First-principles data

formula  case  theory  remark  atomic-sphere magnetic moment of the F at t = 5.35 fs [Bohr magnetons]  atomic-sphere magnetic moment of the F at t = 11.3 fs [Bohr magnetons]  atomic-sphere magnetic moment of the F at t = 16.98 fs [Bohr magnetons]  atomic-sphere magnetic moment of the F at t = 24.87 fs [Bohr magnetons]  atomic-sphere magnetic moment of the F at t = 34.03 fs [Bohr magnetons]  atomic-sphere magnetic moment of the F at t = 42.61 fs [Bohr magnetons]
initially bare Al(111), then modified (added F: 29.0 per nm²)  recoil ejection of F from the surface, kick along the outward normal to the F atom, which has 2 F-Al bonds to the surface and is outermost, 0.83 nm² cell at 0 K, one trajectory after a recoil of 10.41 eV  r2SCAN molecular dynamics  the fragment may still share charge with the slab where its flight was stopped  0.00  0.00  0.00  0.00  0.23  0.20